When In2TeS [P4/mmm] is calculated with DFT-LDA, the N(E) within ~0.2 eV of EF is 0.366 states/eV per atom and the average Fermi velocity is 8.910 10⁵ m/s.

When CuAu-type copper indium disulfide (+2% uniaxial strain along [100], other dimensions held) is calculated with HSE03, the calculated energy band gap is 0.85 eV. Experimentally, unstrained CuInS2 (chalcopyrite, I-42d) has a band gap of 1.5 eV.

When MnPtNi6 [Fm-3m] is calculated with DFT (PBEsol), the average volume per atom is 11.3 Å3/atom.

When HfTiSSe₃ [P3m1] (+1.5% uniaxial strain along [11-20]) is calculated with LAK (remark: doubtful: the gap is so narrow that the bands may be crossed or inverted), the calculated direct gap Eg,dir is 0.369 eV.